First-principles data

W/o-Hf₀.₅Zr₀.₅O₂/W stack in short circuit ((001)-oriented Pca2_1 film, (110)-oriented metal), 8 cation planes thick, ordered alloy, bcc W strained to fit the film, single domain, polarization counted from cubic fluorite, with Ga in place of all the outermost cations and 1/2 O removed for each outermost cation at its top interface, at the bottom electrode
functional: RPBE on r2SCAN+rVV10 geometries
remark: the same calculation in r2SCAN+rVV10 missed its lab check; an interface reacted; includes any change in the interface's bonding
change in the electron barrier on polarization switching (pointing away from the electrode minus toward it): -0.45 eV